DFT results

With DFT-r2SCAN, we obtain for Ba on Hf's site next to interstitial Li in monoclinic HfO2 (space group P21/c) (charge -1) (remark: such values missed their lab check, which had only other elements) a defect-induced change in the 4f binding energy of one hafnium atom 2.6 Å from the center of the defect (initial-state model, relative to the perfect crystal) of -0.40 eV, a defect-induced change in the 4f binding energy of one hafnium atom 2.8 Å from the center of the defect (initial-state model, relative to the perfect crystal) of -0.19 eV and a defect-induced change in the 4f binding energy of one hafnium atom 4.5 Å from the center of the defect (initial-state model, relative to the perfect crystal) of -0.15 eV.

Calculations on an additional N atom in a-W2C (averaged over supercells, no ZPE correction) with RPBE on rescaled r2SCAN geometries (remark: not checked against measurements; a most stable site has a host atom moved to another place, and a lower one may have been missed; a learned potential made the glass) yield an energy of solution per solute atom at the most favorable site with respect to gas-phase N2 of -0.67 eV.

With collision-limit rate theory on ωB97M-V//ωB97X-D3(BJ), we obtain for the gas-phase ligand exchange MoH(O)2Cl + BH3 → MoH2(O)2 + BH2Cl (remark: not checked against measurements; no saddle was found, and the real rate may be far lower; the pair may be trapped as a complex) a log₁₀ of an upper limit to the reaction efficiency per collision at 100 °C in the high-pressure limit of -6.5, a log₁₀ of an upper limit to the reaction efficiency per collision at 200 °C in the high-pressure limit of -5.1, a log₁₀ of an upper limit to the reaction efficiency per collision at 300 °C in the high-pressure limit of -4.2 and a log₁₀ of an upper limit to the reaction efficiency per collision at 400 °C in the high-pressure limit of -3.6.

With r2SCAN+rVV10 on rescaled r2SCAN geometries, we obtain for N trapped at a vacancy of Al in Ni2Al3 (space group P-3m1) (the lowest of the inequivalent Al sites, N next to 4 Al, one Ni atom moved from its own site to a site of Al, including the vacancy's formation, N taken from NH3 with release of H2, removed Al referred to the pure element) (remark: not checked against measurements) an energy of solution ΔE_sol (ZPE not included) of 3.89 eV and an E_sol incl. r2SCAN ZPE of 3.46 eV.

Calculations on an O atom (bonded to 2 In and 1 Ga; 2.20 Å from the defect) at an O vacancy holding one H (charge -1; as H on metal; the missing O was bonded to 1 In and 2 Ga; nearest metals Ga at 2.0 Å, Ga at 2.2 Å, In at 2.3 Å, In at 2.8 Å and In at 3.5 Å) in In-Ga-O in the amorphous phase (In:Ga at. ratio 1:1) with LAK on r2SCAN geometries (remark: such values missed their lab check; a learned potential made the glass; metals trap two of the electrons, and in HSE06 such forms are almost never as stable as charge +1; includes a lasting rearrangement of the glass) yield a nuclear quadrupole coupling constant C_Q of ¹⁷O of 4.30 MHz.

Calculations on amorphous SiBCN with 8% H and one added Ag atom (charge state +1, averaged over cells) with DFT-r2SCAN (remark: not checked against measurements; the glass is a bond-switching model; the guest binds to a flaw of the glass in some cells; the glass settles at the lowest site, which raises the barrier) yield an activation barrier for moving 10 Å from the ground-state site of 1.52 eV.

Calculations on an In atom (bonded to 7 O; 3.75 Å from the defect) at an O vacancy holding one H (charge -1; as H on metal; the missing O was bonded to 3 In and 1 Zn; nearest metals Zn at 1.7 Å, In at 1.9 Å, In at 2.0 Å, In at 2.4 Å and Ga at 3.7 Å) in amorphous In-Ga-Zn oxide (In:Ga:Zn = 2:1:1) with DFT-r2SCAN (remark: such values missed their lab check, which had only other elements; a learned potential made the glass; it may ionize in a larger cell; metals trap two of the electrons, and in HSE06 such forms are almost never as stable as charge +1) yield a quadrupole coupling constant C_Q of ¹¹⁵In of -121 MHz and an electric field gradient asymmetry parameter of 0.28.

With PBE0-D3(BJ)//ωB97X-D3(BJ), we obtain for gaseous CoCp(C4H6) (name: (butadiene)(cyclopentadienyl)cobalt) (remark: not checked against measurements; the double hybrid and the other functionals disagree) an ionization energy without geometry relaxation of 6.69 eV and an IE_ad of 6.35 eV.

With r2SCAN ΔSCF on r2SCAN+rVV10 geometries, we obtain for a surface Ga atom (bonded to 3 N, and to F of the adsorbate; 0.1 Å below the adsorbate-free surface's top heavy atom) beside intact adsorbed XeF2 on bare GaN (10-10) substrate (areal coverage of 1.01 per square nanometer) (remark: its lab check passed, but had no case like this; its calibration, in a metal, may not carry over; at best metastable, as a reacted form is lower) a BE(Ga 2p3/2) relative to E_vac of the surface prior to adsorption (single-line experimental calibration) of 1121.88 eV.

With LAK on r2SCAN geometries, we obtain for an O atom (neighbours Ga at 1.81 Å (which has 4 O), Ga at 1.88 Å (5 O), In at 2.16 Å (5 O); 2.51 Å from the defect) at an O vacancy holding one H (charge -1; as H on metal; the missing O was bonded to 1 In and 2 Ga; nearest metals Ga at 1.3 Å, Ga at 2.0 Å, In at 2.2 Å, Ga at 3.5 Å and Ga at 3.6 Å) in In-Ga-O in the amorphous phase (In:Ga at. ratio 1:5) (remark: such values missed their lab check; a learned potential made the glass; metals trap two of the electrons, and in HSE06 such forms are almost never as stable as charge +1) a nuclear quadrupole coupling constant C_Q of ¹⁷O of 5.20 MHz and an electric field gradient asymmetry parameter of 0.52.

Calculations on an interstitial sodium atom in Al8SbAs7 (space group F-43m, no. 216) (ordered compound, μi set to the pure elements) with rev-vdW-DF2 with HSE06 band edges (remark: a lower state may be missing; not checked against measurements) yield a formation energy (EF = Eg/2) of 0.69 eV and an equilibrium charge state for a mid-gap Fermi level of 1 e.

With r2SCAN on HSE06 geometries, we obtain for antisite boron on the nitrogen sublattice in c-BN (charge +1, spin 1/2, about Cs symmetry, nucleus: N with 4 B at 1.54 to 1.59 Å, 2.39 Å from the atom with the most spin) (remark: the ground state is unsure; in a test radical the isotropic part was over 25% off the all-electron value) a ¹⁴N isotropic hyperfine coupling constant of 9.98 MHz and a ¹⁴N dipolar HFCC A_dip (A∥ = A_iso + 2A_dip) of 3.20 MHz.

Calculations on C on O's site next to C on O's site in α-Al2O3 (space group R-3c) (charge -1, spin 1/2, about C1 symmetry, nucleus: Al with 5 O at 1.81 to 2.12 Å and 1 C at 1.99 Å, 1.99 Å from the atom with the most spin) with PBEsol on HSE06 geometries yield an e²qQ/h of ²⁷Al of -12.1 MHz and a net spin within the atom's Voronoi cell of 0.013 electrons.

Calculations on the band of the rock of CH3 bonded to Al (the lower in wavenumber of 2 such; 2 modes per cell) at the reacting site after the step Si-H* + AlMe3 → Si-AlMe2* + CH4 on (2×1)-reconstructed Si(100) surface with each dimer atom capped by a single H (cell area 1.2 nm²) with r2SCAN+rVV10 (remark: not checked against measurements; the product may have lower forms) yield an IR intensity per cell from the dynamic dipole normal to the surface of 0.5 km/mol.

With RPBE, we obtain for C at the Σ3 (112)[1-10] symmetric tilt grain boundary of bcc Ta (area per solute atom of 0.80 nm²) (remark: only its sign in r2SCAN was checked against measurements) a change in ideal work of separation per segregant atom, Rice-Wang thermodynamic model, segregant remaining at its as-fractured site (negative if embrittling) of 0.50 eV.

Calculations on a free-standing 2.15 nm diameter [110] nanowire of Ir (space group Fm-3m) (69 atoms per repeat) with RPBE on rescaled r2SCAN geometries (remark: not checked against measurements) yield a formation energy per atom relative to the parent bulk crystal at 0 K of 0.410 eV/atom and an effective surface energy γ_eff at 0 K (excess energy per nominal area) of 2.42 J/m^2.

Calculations on the reaction BH3* + Br* → BH2* + HBr* on W(110) with rev-vdW-DF2 (remark: a lower path, on which other bonds change too, may exist) yield a TS B···H distance (bond cleavage) of 4.05 Å, a H-Br bond length in the transition state (forming bond) of 1.47 Å, a magnitude of the imaginary frequency at the transition state in the rigid-slab approximation of 25 cm-1, a q_ads(TS), net Bader charge of -0.69 e and a zero-point energy contribution to the forward activation barrier of -0.09 eV.

With optB88-vdW//rev-vdW-DF2, we obtain for Rh(CH2CHCH2)(CO)2* on Rh(100) (remark: the same calculation in rev-vdW-DF2 missed its lab check) an adsorption energy E_ads (negative = bound) of -3.59 eV and a reaction energy to form it from solid rhodium and gaseous CH4, H2O and H2 of 3.85 eV.

With r2SCAN+rVV10, we obtain for a ferroelectric Pca2_1 Hf0.5Zr0.5O2(001) film sandwiched between Ti-terminated TiN(111) electrodes under short-circuit conditions (8 cation planes thick, ordered alloy, rock-salt TiN strained to fit the film, abrupt single-domain model, polarization counted from cubic fluorite, with V in place of all the outermost cations and 1/2 O added for each outermost cation at its top interface, polarized toward the top interface) (remark: not checked against measurements; sensitive to spin) an out-of-plane E-field in the film (negative if depolarizing) of 4.9 MV/cm.

Calculations on an O atom (bonded to 3 Ga; 2.85 Å from the defect) at interstitial H (charge -1; as H on metal; nearest metals Ga at 1.6 Å, Ga at 1.8 Å, Ga at 2.8 Å, Ga at 2.8 Å and Ga at 3.0 Å) in amorphous Ga2O3 with DFT-r2SCAN (remark: such values missed their lab check; a learned potential made the glass; usually not the lowest form at this charge; includes a lasting rearrangement of the glass) yield a nuclear quadrupole coupling constant C_Q of ¹⁷O of 6.06 MHz and an electric field gradient asymmetry parameter of 0.33.

With ωB97M-V/C-PCM//B3LYP-D4, we obtain for the aqueous cleavage of the Ge-Si bond of GeH2-Si on an edge of a ten-atom cage cut from silicon and capped with H, as on a (100) face, with Si elsewhere (a cluster model of SiGe) by OH⁻ (direct mechanism with no adduct intermediate, 3 additional explicit waters, etchant concentration 1 mol/L) (remark: this method missed its lab check; no saddle was found, so a constrained structure stands in for it) a first-step Gibbs energy barrier relative to the infinitely separated reactants (Ge–O bond making, Ge–Si bond breaking and H transfer, 25 °C) of 90.6 kJ/mol.

Calculations on an ordered monolayer of the sulfonic acid C12H26O3S (R-SO3H → RSO3* + H*, R = dodecyl, H* on a surface anion) on bare hexagonal La2O3(0001) (2.99 molecules per nm², 2 per cell) with BEEF-vdW on rev-vdW-DF2 geometries (remark: not checked against measurements; includes a rearrangement of the surface) yield a grafting energy per molecule from the vapour onto the ungrafted surface (favourable when negative) of -3.04 eV.

With PBE0-D3(BJ)//ωB97X-D3(BJ), we obtain for the bimolecular gas-phase exchange TiF4 + GeH4 → TiHF3 + GeH3F (remark: not checked against measurements; the saddle lies below the separated products) an activation enthalpy ΔH‡ at 298 K for the singlet pathway from isolated reactants of 135.6 kJ/mol.

With DFT-r2SCAN, we obtain for As on Ge's site next to Bi on Ge's site in diamond-cubic Ge (space group Fd-3m) (in its lowest form at each charge) (remark: the pair may not be bound) a (2+/0) level relative to the valence band maximum of 0.11 eV, a shift per unit pressure of the (+2/0) defect level measured from the valence band edge, ET − EV of -14 meV/GPa and a pressure coefficient of the (+2/0) transition level relative to the conduction band, as depth below the CBM of 60 meV/GPa.